Calculated properties

Q: What does hybrid DFT (HSE06) give for Ni2TaTe2 (Pnma) (r2SCAN-relaxed structure, b < a < c) (remark: without dispersion, so weakly bound layers or chains may lie too far apart)?
A: The ρλ along the a axis at constant λ is 15.0 ×10⁻¹⁶ Ω m², the ρ₀λ product along b (constant mean free path approximation) is 15.9 ×10⁻¹⁶ Ω m², the c-axis ρ₀λ figure of merit in the constant-mean-free-path approximation is 1480 ×10⁻¹⁶ Ω m² and the ρ0λ from the directionally averaged conductivity in the constant-mean-free-path approximation is 23.0 ×10⁻¹⁶ Ω m².

Q: What does LAK give for Ni2Y (Fd-3m) (relaxed using the r2SCAN functional)?
A: The resistivity–mean free path product, constant-λ approximation is 22.1 ×10⁻¹⁶ Ω m².